r2SCAN+U predicts that MgV2O3 in P-3m1 has a largest site-resolved magnetic moment of 2.17 μB, a spontaneous magnetization of 0.00 T and a magnetic energy difference ΔE = E_other − EFM (lowest-energy other order) of -288 meV per magnetic atom.
r2SCAN+U gives the (01-12) surface plane of PdFe2MgO6 in R3 (remark: may be polar) a surface formation energy of 1.38 J/m2.